{"formula": "reaction of [Cu(H2O)6]²⁺ with H2NSO3⁻ in water to give [Cu(H2NSO3)(H2O)5]⁺ and H2O", "case": "ligand, in any protonation state: sulfamate", "xc": "LC-ωPBE-D3(BJ)/SMD//B3LYP-D4 with no outer waters", "remark": "the same calculation in ωB97M-V/SMD missed its lab check; the method's mean absolute error on like measurements is 8.8 log units", "log₁₀ K_bind (25 °C)": 4.7}
{"formula": "the aqueous equilibrium [Ga(H2O)6]³⁺ + C2H4NO2⁻ ⇌ [Ga(C2H4NO2)(H2O)4]²⁺ + 2 H2O", "case": "ligand, in any protonation state: acetohydroxamate", "xc": "ωB97M-V/SMD//B3LYP-D4 with 12 explicit outer waters plus a DLPNO-CCSD(T) correction found without them", "remark": "the same calculation in ωB97M-V/SMD missed its lab check; the method's mean absolute error on like measurements is 2.3 log units", "log₁₀ K_bind (25 °C)": 13.8}